First-principles data

Task: estimate the optB88-vdW result for CaAgSeCl (R-3m) (biaxial ε∥ = +3%, (0001) plane).
Answer: theoretical band gap 1.7 eV

Q: What does r²SCAN give for 4H-zinc sulfide (under uniaxial strain of +1.6% in the [0001] direction)?
A: The theoretical band gap is 2.7 eV.
Experimentally, unstrained ZnS (4H, P63mc) has a band gap of 3.85 eV.

Task: estimate the WC result for SnPb₃STeSe₂ (Pmm2) (under uniaxial strain of -1% in the [100] direction).
Answer: theoretical band gap 0.3 eV

Q: What does HSE12 give for alpha-TiCr₂ (+3.38% shear deformation between [001] and [110])?
A: The theoretical band gap is 0.0 eV.